First-principles data

compound & system & method & remark & log10 of the uptake rate on Si3N4 over that on SiO2 (150 °C) & log10 of the uptake rate on Si3N4 over that on SiO2 (250 °C) & log10 of the uptake rate on Si3N4 over that on SiO2 (350 °C) \\
\hline
amorphous Si$_{3}$N$_{4}$ (4.3 NH$_{2}$ and 4.3 NH per nm²) relative to amorphous SiO$_{2}$ (4.1 OH per nm²) & initial uptake of HfCl4 after the inhibitor acetylacetone (enol) (100 Pa; a full layer wherever it stays), 10 Pa precursor partial pressure & transition-state theory on HSE06-D3(BJ)//r²SCAN+rVV10 (no better than guessing on published processes) & r2SCAN+rVV10 missed its lab check on sticking probabilities; first steps on ideal surfaces, not a film's selectivity; one patch of a glass that a learned potential made; the slab has a lower form; this approach missed its lab check on selectivity; uptake on Si3N4 may be too high & 0.0 & 0.0 & 0.0 \\